First-principles data

formula & space group & case & theory & remark & ionisation energy [eV] & measured \\
\hline
InAl2As3 & I-4m2 & (100) surface, 8.2 Å film & HSE06@PBE & - & 5.52 & - \\
orthorhombic WTiO5(100) surface & Pmn2_1 & 7.6 Å film & HSE03 & - & 7.88 & - \\
rhombohedral ZrMgN2(11-20) surface & R-3m & 9.7 Å film & DFT-PBE & - & 3.91 & - \\
hexagonal Ba2RbPCl2(11-20) surface & P-6m2 & 8.9 Å film & DFT-r2SCAN & - & 2.73 & - \\
rhombohedral PtKCsCl3Br3(11-20) surface & R3m & 3.7 Å film & r2SCAN+D3(BJ)-ATM & - & 6.83 & - \\
TlSe-type TlInTe2 & I4/mcm & (101) surface, 8.1 Å film & DFT-PBE & - & 4.63 & - \\
Bi2BaO4 & - & sheet & HSEsol & - & 5.70 & - \\
ilmenite sodium antimonate(10-11) surface & - & 18.0 Å film & DFT-PBE & - & 6.30 & - \\
tetragonal Sn2CdBeP4(100) surface & I-4 & 5.7 Å film & HSE06@PBE & - & 4.93 & - \\
LuScO3 & - & (001) film, about 12 Å thick (on the ordered crystal's own axes) & revTPSS & - & 6.05 & - \\
orthorhombic strontium iodide(001) surface & Pnma & 4.3 Å film & PBE0@PBE & - & 7.50 & - \\
rhombohedral magnesium zirconate(11-20) surface & R3c & 8.0 Å film & DFT-PBE & - & 6.56 & - \\
AlGaAs2 & Cm & (010) surface, 17.9 Å film & PW91 & - & 5.12 & - \\
cubic boron phosphide(110) surface & - & 4.8 Å film & DFT-HSE06 & doubtful: the step to a band edge, which was taken from another method's bands, may not hold here & 6.22 & - \\
ZnO & P42/mnm & (100) surface, 5.5 Å film & DFT-r2SCAN & - & 5.43 & ZnO (P63mc): ionisation energy 7.82 eV (photoemission threshold) \\
aluminum arsenide(110) surface & - & 4.0 Å film & DFT (LDA) & - & 5.84 & AlAs (F-43m): ionisation energy 6 eV \\